U3Ni3Sb4 (I-43d): calculated and measured properties

Band gap
- calculated, r2SCAN+rVV10: 0.18 eV
- calculated, GGA-PBE: 0.00 eV
- calculated, GGA-PBEsol: 0.00 eV
- calculated, r²SCAN: 0.13 eV
- calculated, HSE06: 0.95 eV
- measured: 0.27 eV (Y3Au3Sb4 type, polycrystal, thermal gap from exp(Eg/2kT) fit above about 230 K, resistivity and Hall effect)